Computed values

2H-NbLiS₂, (101̄0)-oriented surface, 5.8 Å film by HSE06@PBE (remark: doubtful: the step to a band edge, which was taken from another method's bands, may not hold here) → calculated band gap 0.60 eV
Au₂NaCs (space group P4/mmm), (110)-oriented surface, 11.1 Å film by PBEsol → calculated band gap 0.00 eV
Al₂SeS (space group R3m), sheet, 3 layers by PBE+D3(BJ) → calculated band gap 1.51 eV
SnMgGeO₅ (space group Amm2) by HSE06@PBE → calculated band gap 3.61 eV